Computed values

α-Si$_{3}$N$_{4}$, Au$_{Si}$ (site 2 of 2), 1 in 12 | rVV10 (remark: doubtful) | net spin magnetic moment per cell 0.499 Bohr magnetons | largest local magnetic moment (spin contribution) 0.092 Bohr magnetons
CrMn₂AuN in P2, Ag-for-Au substitution, 1 in every 6 substituted | HISS | net spin magnetic moment per cell 0.327 Bohr magnetons | largest local magnetic moment (spin contribution) 3.753 Bohr magnetons
beta-cristobalite SiO$_{2}$ in I-42d, Zn$_{Si}$, 1 in 8 | HLE16 | net spin magnetic moment per cell 2 Bohr magnetons | largest local magnetic moment (spin contribution) 0.421 Bohr magnetons
BaOsCoO6 in P312, neutral H interstitial, 27-atom cell | r2SCAN+rVV10 | net spin magnetic moment per cell 4 Bohr magnetons | largest local magnetic moment (spin contribution) 0.907 Bohr magnetons
MnTe in I-4m2, Se$_{Te}$, 1 in 16 | TASK | net spin magnetic moment per cell 0.000 Bohr magnetons | largest local magnetic moment (spin contribution) 4.457 Bohr magnetons
Mg2Co2Ge in C2/m, As substituting for Ge, 1 in 6 | MS-PBEl (remark: doubtful) | net spin magnetic moment per cell 5.616 Bohr magnetons | largest local magnetic moment (spin contribution) 0.596 Bohr magnetons
RbMnI$_{3}$ in P6$_{3}$/mmc, Cu$_{Mn}$, 1 in 6 | PBEsol | net spin magnetic moment per cell 4 Bohr magnetons | largest local magnetic moment (spin contribution) 4.249 Bohr magnetons
GaBAs$_{2}$ in P3m1, neutral V$_{As}$ (next to 1 B and 3 Ga), 36-atom cell | rMS-RPBEl (remark: doubtful) | net spin magnetic moment per cell 0.250 Bohr magnetons | largest local magnetic moment (spin contribution) 0.108 Bohr magnetons
Pb$_{2}$SnSeTe$_{2}$ in P3m1, neutral Se$_{Sn}$, 24-atom cell | PBEsol (remark: doubtful: the moment doesn't fit the electron count, so bands are partly filled on this k-mesh) | net spin magnetic moment per cell 1.275 Bohr magnetons | largest local magnetic moment (spin contribution) 0.344 Bohr magnetons
Ba$_{2}$SrCaTe$_{4}$ in P2/m, As$_{Te}$ (next to 3 Ba, 2 Ca and 1 Sr), 12.5% As | WC | net spin magnetic moment per cell 0.907 Bohr magnetons | largest local magnetic moment (spin contribution) 0.206 Bohr magnetons
MgCdO2 in I-42d, neutral Mg vacancy, 32-atom cell | AM05 | net spin magnetic moment per cell 2 Bohr magnetons | largest local magnetic moment (spin contribution) 0.376 Bohr magnetons
HfV2WO10 in P4, neutral V vacancy, 28-atom cell | vdW-DF-cx | net spin magnetic moment per cell 1 Bohr magnetons | largest local magnetic moment (spin contribution) 0.222 Bohr magnetons
In3GaAl4As8 in Cm, neutral Ga-on-As antisite (site 2 of 8), 32-atom cell | HSE06 (remark: doubtful) | net spin magnetic moment per cell 0.500 Bohr magnetons | largest local magnetic moment (spin contribution) 0.088 Bohr magnetons
Sr2In4O7N in P1, far pair | r2SCAN | net spin magnetic moment per cell 2 Bohr magnetons | largest local magnetic moment (spin contribution) 0.744 Bohr magnetons | pairwise interaction energy ΔE$_{int}$ (positive = repulsive) 0.021 eV
Mg$_{2}$ZrO$_{4}$ in I4$_{1}$/amd, Na$_{Mg}$, 1 in 8 | PBEsol | net spin magnetic moment per cell 0.998 Bohr magnetons | largest local magnetic moment (spin contribution) 0.121 Bohr magnetons
LaB3O6 in C2/c, As substituting for O (site 1 of 3), 1 in 36 | Hartree-Fock | net spin magnetic moment per cell 1 Bohr magnetons | largest local magnetic moment (spin contribution) 0.306 Bohr magnetons
fergusonite LaNbO$_{4}$, La-site vanadium, 1 in 4 | PBEsol | net spin magnetic moment per cell 2 Bohr magnetons
Na$_{2}$SnF$_{6}$ in P-31m, Hg$_{Na}$, 1 in 6 | PBEsol (remark: doubtful) | net spin magnetic moment per cell 0.481 Bohr magnetons | largest local magnetic moment (spin contribution) 0.155 Bohr magnetons
ZnN6 in C2, neutral N vacancy (site 8 of 8), 42-atom cell | LDA | net spin magnetic moment per cell 1 Bohr magnetons | largest local magnetic moment (spin contribution) 0.414 Bohr magnetons
orthorhombic CaZrO3 in Pnma, Ta substituting for Ca, 1 in 8 | MS-B86bl | net spin magnetic moment per cell 0.998 Bohr magnetons | largest local magnetic moment (spin contribution) 0.521 Bohr magnetons
Mg3BN3 in P63/mmc, Hf substituting for Mg (3-fold site), 1 in 18 | r2SCAN+rVV10 (remark: doubtful) | net spin magnetic moment per cell 0.244 Bohr magnetons | largest local magnetic moment (spin contribution) 0.052 Bohr magnetons
HfSiO4 in I41/amd, K substituting for Hf, 1 in 8 | r2SCAN | net spin magnetic moment per cell 2.999 Bohr magnetons | largest local magnetic moment (spin contribution) 0.167 Bohr magnetons
delafossite AgAlO2 in R-3m, Co substituting for Ag, 1 in 7 | LDA+U | net spin magnetic moment per cell 2 Bohr magnetons | largest local magnetic moment (spin contribution) 2.033 Bohr magnetons
Ca$_{3}$WO$_{6}$ in R-3, Br$_{O}$ (site 2 of 2), 1 in 24 | LDA | net spin magnetic moment per cell 1 Bohr magnetons | largest local magnetic moment (spin contribution) 0.493 Bohr magnetons
D03 Fe$_{3}$Ga, Hg$_{Ga}$, 25% Hg | v2-sregTM | net spin magnetic moment per cell 26.41 Bohr magnetons | largest local magnetic moment (spin contribution) 2.433 Bohr magnetons
tetragonal perovskite SrHfO$_{3}$, Sr-site vanadium, 1 in 8 | r2SCAN | net spin magnetic moment per cell 3 Bohr magnetons | largest local magnetic moment (spin contribution) 2.457 Bohr magnetons
Na$_{2}$UO$_{4}$ in Pbam, N$_{O}$ (5-fold site), 12.5% N | TASK (remark: doubtful) | net spin magnetic moment per cell 1 Bohr magnetons
Ga$_{5}$AlP$_{2}$Sb$_{4}$ in P3m1, Cd$_{Al}$, 1 in 4 | r2SCAN+rVV10 (remark: doubtful: the moment doesn't fit the electron count, so bands are partly filled on this k-mesh) | net spin magnetic moment per cell 0.778 Bohr magnetons | largest local magnetic moment (spin contribution) 0.081 Bohr magnetons
Rb$_{2}$AgAsS$_{4}$ in P-1, Cl$_{S}$ (site 3 of 4), 1 in 16 | r2SCAN+D3(BJ)-ATM | net spin magnetic moment per cell 1 Bohr magnetons | largest local magnetic moment (spin contribution) 0.186 Bohr magnetons
MgZnGa4O8 in C2/m, neutral Mg-on-Ga antisite (4-fold site), 28-atom cell | r2SCAN | net spin magnetic moment per cell 1 Bohr magnetons | largest local magnetic moment (spin contribution) 0.209 Bohr magnetons
WMoO$_{4}$ in P-6m2, neutral V$_{Mo}$, under +2% of biaxial strain in the (0001) plane, 24-atom cell | r2SCAN (remark: doubtful) | net spin magnetic moment per cell 0.131 Bohr magnetons | largest local magnetic moment (spin contribution) 0.039 Bohr magnetons
scheelite-type ZrSiO$_{4}$, K$_{Zr}$, 1 in 4 | PBEsol | net spin magnetic moment per cell 3 Bohr magnetons | largest local magnetic moment (spin contribution) 0.328 Bohr magnetons